First-principles data

With GGA-PBE, we obtain for Ba3Sr3Pb2SO (space group I-42m) a density of 5.274 g/cm³, a mean distance to the nearest neighbour of 2.950 Å, a lattice constant a of 7.968 Å, a lattice constant c of 22.56 Å, a mean distance from O to its 6 nearest neighbours of 2.697 Å and a mean distance from S to its 6 nearest neighbours of 2.941 Å.